Simulation summary

Crystal & Space group & Theory & Remark & Result \\
\hline
In$_4$PAs$_2$Sb & I$\bar{4}$, No. 82 & DFT-PBEsol & - & Hill shear modulus 25.60 GPa; E$_{VRH}$ 66.32 GPa; c$_{11}$ 76.59 GPa; c$_{12}$ 42.76 GPa; c$_{13}$ 42.85 GPa; c$_{33}$ 76.46 GPa \\
K$_2$MgGeS$_4$ & I$\bar{4}$2m, No. 121 & DFT-PBEsol & - & Hill shear modulus 15.63 GPa; E$_{VRH}$ 39.49 GPa; c$_{11}$ 51.00 GPa; c$_{12}$ 11.71 GPa; c$_{13}$ 9.98 GPa \\
Ge4STe3 & R-3m & PET-OMAD-S (machine-learned potential) & - & Hill shear modulus 30.82 GPa; E$_{VRH}$ 78.03 GPa; c$_{11}$ 94.44 GPa; c$_{12}$ 30.00 GPa; c$_{13}$ 43.93 GPa; c$_{33}$ 75.62 GPa \\
AgZn2AlTe4 & I-42m & PET-OMat-S (machine-learned potential) & - & Hill shear modulus 18.37 GPa; E$_{VRH}$ 48.09 GPa; c$_{11}$ 58.16 GPa; c$_{12}$ 34.34 GPa; c$_{13}$ 34.11 GPa; c$_{33}$ 56.09 GPa \\
YScCO & P6$_3$mc, No. 186 & MACE-MPA-0+D3(BJ) (machine-learned potential) & - & Hill shear modulus 53.52 GPa; E$_{VRH}$ 142.0 GPa; c$_{11}$ 224.3 GPa; c$_{12}$ 97.37 GPa; c$_{13}$ 95.36 GPa; c$_{33}$ 202.8 GPa \\
MgZn$_3$Se$_3$Te & Amm2, No. 38 & DFT-PBEsol & - & Hill shear modulus 22.81 GPa; E$_{VRH}$ 60.24 GPa; Poisson's ratio ν$_H$ in the Hill approximation 0.321; polycrystalline longitudinal sound velocity 4.190 km s⁻¹; polycrystalline transverse sound velocity 2.153 km s⁻¹; θ$_D$ from the mean sound velocity 246.6 K \\
HfNbTi2C4 & Cmmm & PET-MAD-S 1.6 (machine-learned potential) & - & Hill shear modulus 176.0 GPa; E$_{VRH}$ 427.4 GPa; Poisson's ratio ν$_H$ in the Hill approximation 0.214; polycrystalline longitudinal sound velocity 7.878 km s⁻¹; polycrystalline transverse sound velocity 4.751 km s⁻¹; θ$_D$ from the mean sound velocity 702.1 K \\
LiBaAs & P63/mmc & PET-MAD-S 1.6 (machine-learned potential) & - & Hill shear modulus 29.85 GPa; E$_{VRH}$ 70.77 GPa; c$_{11}$ 82.08 GPa; c$_{12}$ 15.29 GPa; c$_{13}$ 19.48 GPa; c$_{33}$ 65.82 GPa \\
Y$_2$CuIn & P4/mmm, No. 123 & PET-OMAD-S (machine-learned potential) & - & Hill shear modulus 29.18 GPa; E$_{VRH}$ 76.03 GPa; c$_{11}$ 89.18 GPa; c$_{12}$ 48.11 GPa; c$_{13}$ 53.65 GPa; c$_{33}$ 89.03 GPa \\
LuZnNO & P4/mmm & PET-OMat-S (machine-learned potential) & - & Hill shear modulus 108.5 GPa; E$_{VRH}$ 265.6 GPa; c$_{11}$ 267.3 GPa; c$_{12}$ 56.83 GPa; c$_{13}$ 108.5 GPa; c$_{33}$ 417.6 GPa \\
Ti4N2PAs & P-6m2 & MACE-MPA-0 (machine-learned potential) & - & Hill shear modulus 114.2 GPa; E$_{VRH}$ 290.4 GPa; c$_{11}$ 333.6 GPa; c$_{12}$ 139.9 GPa; c$_{13}$ 162.5 GPa; c$_{33}$ 308.9 GPa \\
Zr$_8$Fe$_3$Ni & P422, No. 89 & EAM (force field) & doubtful: it relaxed to a cell whose proportions differ from the given one's by over 8% & Hill shear modulus 38.11 GPa; E$_{VRH}$ 103.9 GPa; highest Γ-point phonon frequency of the simulation cell 267.7 cm^-1; Poisson's ratio ν$_H$ in the Hill approximation 0.363; polycrystalline longitudinal sound velocity 4.916 km s⁻¹; polycrystalline transverse sound velocity 2.277 km s⁻¹ \\